First-principles data

At the GGA-PBE level, YMgGa (space group P-62m) shows a modulus of rigidity (G) of 48 GPa and a modulus of elasticity of 114 GPa.

According to r²SCAN, CrTaO2(OH)4 (space group #1) has a modulus of rigidity (G) of 61.1 GPa and a modulus of elasticity of 137 GPa.

According to r²SCAN, thorium hexaboride (space group #221) has a modulus of rigidity (G) of 126.9 GPa and a modulus of elasticity of 315 GPa.

According to r²SCAN, Sc2CuHg (space group Fm-3m) has a modulus of rigidity (G) of 36 GPa and a modulus of elasticity of 96 GPa.

As measured, WB (Cmcm) has a Young's modulus of 608 GPa (β, orthorhombic Bf CrB-type). At the r²SCAN level, orthorhombic tungsten monoboride shows a modulus of rigidity (G) of 208.9 GPa and a modulus of elasticity of 525 GPa.

According to r²SCAN+U, uranium monoxide (space group #166) has a modulus of rigidity (G) of 66.1 GPa and a modulus of elasticity of 170 GPa.

According to r²SCAN+rVV10, PrThSbSe (space group #160) has a modulus of rigidity (G) of 35 GPa and a modulus of elasticity of 91 GPa.

At the r²SCAN level, Cr2ReB (space group #63) shows a modulus of rigidity (G) of 176 GPa and a modulus of elasticity of 449 GPa.

At the GGA-PBE level, Y3Pt4In4 (space group #71) shows a modulus of rigidity (G) of 28.2 GPa and a modulus of elasticity of 77 GPa.

Experiment gives CsI (Pm-3m) a shear modulus of 7.37 GPa (CsCl type, 286 K, Hill average from single-crystal constants, ultrasonic pulse) and a Young's modulus of 18 GPa. According to r²SCAN+rVV10, CsCl-type cesium iodide (space group #221) has a modulus of rigidity (G) of 9.1 GPa and a modulus of elasticity of 22.7 GPa.

According to GGA-PBE, WRh3 (space group #194) has a modulus of rigidity (G) of 139.8 GPa and a modulus of elasticity of 361 GPa.

According to r²SCAN+rVV10, CsLiHg2Br6 (space group P1) has a modulus of rigidity (G) of 4.5 GPa and a modulus of elasticity of 12.2 GPa.